rev-vdW-DF2 predicts that CH2NH adsorbed on Si-terminated C54-TiSi2(111) has a minimum bond length from adsorbed-species carbon to surface silicon of 2.08 Å, a minimum bond length from adsorbed-species carbon to surface titanium of 2.50 Å, a minimum bond length from adsorbed-species nitrogen to surface silicon of 1.79 Å, a minimum bond length from adsorbed-species nitrogen to surface titanium of 2.19 Å, a d_C–H of the adsorbed species of 1.10 Å and a d_C–N of the adsorbed species of 1.47 Å. r2SCAN+rVV10 gives the etch step (*Ge)(*Si)(*SiH)SiF + HF(g) + H2O(g) → (*Ge)(*Si)SiF2 + *SiH2 + H2O(g) (HF breaking the Si-Si dimer bond, with H2O as the proton's relay; Ge in place of one of the site's Si neighbours) on Si(100)-(2×1) slab fully H-capped at the dimers, one H per dimer atom (1.18 nm² cell) a lower bound on the barrier's imaginary frequency along the reaction coordinate at the transition state of 375 1/cm. PBE0-D3(BJ)//ωB97X-D3(BJ) predicts that the gas-phase dissociation C6H5Br → Ph + Br (parent molecule: bromobenzene) (remark: not checked against measurements) has a bond dissociation energy at 0 K of 3.48 eV. optB88-vdW//rev-vdW-DF2 gives the reaction NbCp(CO)4* → Nb(cyclo[CCHCHCHCH])(CO)4* + H* on Si-terminated NbSi2(10-12) precovered with 15.6 Nb per nm² (2.05 nm² cell) (remark: the same calculation in rev-vdW-DF2 missed its lab check on clean surfaces' barriers; the barrier may be too high, as the path starts above the reactants' lowest state; the clean surface was searched harder than the layer; the clean surface's value is doubtful) an ETS(covered) − ETS(clean), both relative to the gas phase of -6.14 eV. r2SCAN+rVV10 predicts that an Al atom (bonded to 3 C, and to O of the surface) of intact adsorbed AlMe3 on (111) face of TiN with a full O adlayer, one-third H-capped, occupying the positions of the missing next N layer (coverage 1.08 per nm²) (remark: an idealized termination) has an Al-C bond distance of 1.99 Å, an Al–O bond length to the surface of 1.91 Å and a perpendicular height above the outermost heavy atom of the adsorbate-free substrate of 1.9 Å. rev-vdW-DF2//r2SCAN+rVV10 predicts that the reaction [C2F3O2]* + HfCp(NMe2)3 → NMe2* + [C2F3O2]Hf(C5H5)(NMe2)2* (HfCp(NMe2)3 = (cyclopentadienyl)tris(dimethylamido)hafnium) at a full inhibitor layer of CF3COOH (bound by CF3COOH + OH* → C2O2F3* + H2O; 4.2 per nm²) on a-HfO2 with an OH site density of 6.7 sites/nm² (1.19 nm² cell) (remark: not checked against measurements; one patch of a glass that a learned potential made) has an energy of the adsorbed products relative to the separated reactants of -0.06 eV. HISS gives Sn replacing Ga near the interface of an amorphous Al2O3 layer on amorphous InGa3Zn2O8 (0.7 Å into the amorphous InGa3Zn2O8 from interface 1) (remark: one site in one model; a metastable level in HSE06; the glass itself may hold the carrier; includes a wider rearrangement of the stack; the same calculation in HSE06 missed its lab check) a 0/-1 trap level above the valence band edge of amorphous InGa3Zn2O8 of 2.94 eV. optB88-vdW//rev-vdW-DF2 gives cleavage of fluorine from surface-bound SiHF2, with SiHF and F both staying adsorbed, on Mo3Si(110) terminated by silicon (remark: the same calculation in rev-vdW-DF2 missed its lab check) an activation energy from the adsorbed reactant of 0.51 eV. rev-vdW-DF2 gives the reaction Ni(acac)2* → Ni(CH3C(O)CC(CH3)O)(acac)* + H* on Al/Ni-terminated NiAl(110) precovered with 12.2 Al per nm² (1.64 nm² cell, acac: acetylacetonate) a C–H distance in the transition state, breaking bond of 1.89 Å, a magnitude of the imaginary vibrational wavenumber at the saddle point, slab kept rigid of 1064 1/cm, a Bader charge on the adsorbate in the transition state (net) of -5.37 e and a zero-point energy correction to the forward activation energy of -0.20 eV. RPBE on rescaled rev-vdW-DF2 geometries predicts that one germanium atom incorporated on the zirconium sublattice of ZrSi2 at 4.3 Å below the silicon-terminated (021) face (axes c < a < b) (remark: the same calculation in rev-vdW-DF2 missed its lab check on pure metals; reference state: metastable, as a structure with a displaced host atom lies lower) has an energy of segregation from the corresponding site 4.6 Å deep to this site (negative if favorable) of 0.11 eV. r2SCAN ΔSCF on r2SCAN+rVV10 geometries gives a surface O atom (bonded to H and Si, and to Hf of the adsorbate; donating an H bond to O; 0.1 Å above the adsorbate-free surface's top heavy atom) beside the adsorbed product of the step O-H* + HfCl4 → O-HfCl3* + HCl on (0001) surface of α-quartz (SiO2) with 9.7 geminal silanol groups per nm² (coverage 0.70 per nm²) (remark: its lab check passed, but had no case like this; the product may have lower forms) an O 1s binding energy (referenced to the vacuum level of the adsorbate-free surface, calibrated to one measured line) of 539.08 eV, an O 1s binding energy shift relative to the substrate peak of 1.07 eV, an O 1s XPS shift due to initial-state effects, measured from the substrate's own peak of 0.97 eV and a final-state (screening) contribution to the O 1s binding energy shift from the substrate line of 0.10 eV. RPBE predicts that S replacing Si at the (103)[010] STGB in C11b WSi2 (one solute atom per 1.00 nm²) (remark: not checked against measurements) has a solute-induced change in the work of separation per solute atom in the Rice-Wang model, lowest-energy site on either fracture surface (negative = embrittling) of -2.76 eV.